{"formula": "Ba3AlO3NHF", "sg": "Pnma", "xc": "HSE06 hybrid DFT", "calculated Eg^dir [eV]": 4.73}
{"formula": "orthorhombic PdS2", "sg": "Pbca", "xc": "r²SCAN+rVV10", "calculated Eg^dir [eV]": 0.99}
{"formula": "BiFeO3", "sg": "Pcca", "xc": "HSE06 hybrid DFT", "calculated Eg^dir [eV]": 3.41, "density [g/cm3]": 7.20, "formation energy ΔEcp relative to the most competing phases [meV/atom]": 4, "experiment": "BiFeO3 (R3c): density 8.38 g/cm³ (bulk)"}
{"formula": "Ba6Al2Se9", "sg": "I4/m", "xc": "HSE06 hybrid DFT", "calculated Eg^dir [eV]": 3.13, "calculated band gap with SOC [eV]": 3.11}